With GFN1-xTB (tight binding), we obtain for a freestanding sheet of PtZrS4 (uniaxial ΔL/L0 = +1% along the in-plane direction orthogonal to a shortest lattice vector) a strain energy per atom of 0.384 meV atom⁻¹ and a uniaxial stress (tension positive) of 0.354 N/m.